InCuLa (101̄0) in #189, thickness t = 12.9 Å
functional: HSE06
calculated band gap: 0.0 eV

CoV in #221
functional: PBEsol
density of states within about 0.4 eV of the Fermi level: 1.236 states/eV per atom
spin polarisation near the Fermi level: 43.21 %
largest spin moment on one atom: 1.176 μB
magnetocrystalline anisotropy (positive for an easy axis): 0.000 meV/atom
magnetocrystalline anisotropy per volume (positive for an easy axis): 0.000 MJ/m³
orbital moment of the most magnetic element: 0.037 μB